Compound  Symmetry  System  Functional  Remark  Result
Y4BiSb3  Cmmm  -  DFT-LDA  -  density of states N(E) averaged over approximately E$_F$ ± 0.2 eV 0.147 states/eV per atom
SeTe  C2/m  biaxially strained by +2% in the (001) plane  DFT-LDA  -  density of states N(E) averaged over approximately E$_F$ ± 0.2 eV 0.341 states/eV per atom; average Fermi velocity 7.409 10⁵ m/s
PtTi$_2$Te$_6$  C2/m  6 GPa  DFT-LDA  -  density of states N(E) averaged over approximately E$_F$ ± 0.2 eV 0.602 states/eV per atom
Sn$_4$Si$_2$TeSe  P$\bar{6}$m2  -  PBEsol+SOC  -  density of states N(E) averaged over approximately E$_F$ ± 0.2 eV 0.416 states/eV per atom
CuIrO$_4$  Cmmm  -  r²SCAN-L  -  density of states N(E) averaged over approximately E$_F$ ± 0.2 eV 0.529 states/eV per atom; DOS spin polarization near E$_F$ 29.03 %; highest spin magnetic moment among all atomic sites 0.463 Bohr magnetons
AuRh$_5$  P4/mmm  -  DFT-LDA  -  density of states N(E) averaged over approximately E$_F$ ± 0.2 eV 1.350 states/eV per atom
PbHg2Te3  P-3m1  -  r²SCAN+rVV10  -  density of states N(E) averaged over approximately E$_F$ ± 0.2 eV 0.287 states/eV per atom
A15 Nb3Ge  Pm-3n  -  GGA-PBEsol  doubtful: the average over energy may be far from the value at the Fermi level itself, and can even change the other way  density of states N(E) averaged over approximately E$_F$ ± 0.2 eV 1.408 states/eV per atom